First-principles data

PBEsol on HSE06 geometries run on monoclinic HfO2 [P21/c], Lu on Hf's site next to Sc on Hf's site, charge -1, spin 1/2, about C1 symmetry, nucleus: Lu with 7 O at 2.14 to 2.33 Å, part of the defect, 2.24 Å from the atom with the most spin (remark: this charge is never the stable one) finished: spin density integrated over the atom's Voronoi cell = 0.011 electrons
DFT-HSE06 run on 4H-SiC, substitutional boron impurity at the silicon site neighboring a substitutional magnesium impurity at the silicon site, 4H polytype, charge -1, spin 1, on the quasi-cubic site of Si and the quasi-cubic site of Si, about C1 symmetry, nucleus: Si with 4 C at 1.87 to 1.91 Å, 1.89 Å from the atom with the most spin (remark: the ground state is unsure) finished: spin density integrated over the atom's Voronoi cell = 0.011 electrons, net s-electron spin within the atom's projector augmented-wave sphere = -0.003 electrons, p-orbital spin population in the atom's PAW sphere = -0.007 electrons, d-orbital spin population in the atom's PAW sphere = 0.012 electrons
DD-PBE0 on HSE06 geometries run on ordered Hf0.5Zr0.5O2 [Pc], substitutional silicon impurity at the hafnium site neighboring an oxygen-site vacancy, polar orthorhombic phase, Hf and Zr in alternate (001) planes, charge +1, spin 1/2, on the O site with 2 Hf and 2 Zr at a mean 2.19 Å, about C1 symmetry, nucleus: Hf with 7 O at 2.07 to 2.26 Å, 3.77 Å from the atom with the most spin (remark: this charge is never the stable one) finished: spin density integrated over the atom's Voronoi cell = 0.004 electrons